First-principles data

amorphous SiO2 with 4.1 OH per nm², reaction O-H* + MoCl5 → O-MoCl4* + HCl at a full inhibitor layer of butyltrihydroxysilane (bound by Si(nBu)(OH)3 + H* → SiC4H11O2* + H2O; 2.8 per nm²), 1.45 nm² cell / HSE06-D3(BJ)//r2SCAN+rVV10 (remark: not checked against measurements; one patch of a glass that a learned potential made; the slab has a lower form) / transition-state energy referenced to the reactants at infinite separation: 0.58 eV / activation energy E<sub>a</sub> referenced to the adsorbed state: 1.72 eV / change in transition-state energy due to the inhibitor (inhibited − uninhibited, most favorable site on each): 1.09 eV / ΔE<sub>r</sub> for forming the adsorbed products from the non-interacting reactants: 0.19 eV / overall energy change of reaction from isolated reactants to isolated products: -0.07 eV
amorphous Si<sub>3</sub>N<sub>4</sub> film surface with NH<sub>2</sub> and NH site densities of 4.3 and 4.3 nm⁻², respectively, reaction Mo(CO)6 → Mo(CO)5* + CO at a full inhibitor layer of 2,2,6,6-tetramethyl-3,5-heptanedione (enol) (bound by Hthd + NH2* → C11H19O2* + NH3; 1.7 per nm²), 1.16 nm² cell / rev-vdW-DF2//r2SCAN+rVV10 (remark: not checked against measurements; from a constrained structure, not a true saddle; its edge-sharing tetrahedra may be unusually reactive; one patch of a glass that a learned potential made; the slab has a lower form) / transition-state energy referenced to the reactants at infinite separation: 5.37 eV / activation energy E<sub>a</sub> referenced to the adsorbed state: 5.71 eV / change in transition-state energy due to the inhibitor (inhibited − uninhibited, most favorable site on each): 4.70 eV